First-principles data

When vanadium(III) chloride (C2/m) is calculated with HSE06+D3(BJ), the maximum site-projected spin moment is 1.834 μ_B.